DFT results

At the r²SCAN+rVV10 level, a Janus monolayer of SnS-type PbGeSe2 with the GeSe half above and the PbSe half below (coherent P → −P switching at fixed lattice parameters, s the all-atom path length) (remark: not checked against measurements) shows a relative energy at path length s = 0.85 Å (initial state taken as zero) of 81.1 meV per 4-atom cell, a relative energy at path length s = 1.02 Å (initial state taken as zero) of 21.0 meV per 4-atom cell and a relative energy at path length s = 1.14 Å (initial state taken as zero) of 0.1 meV per 4-atom cell.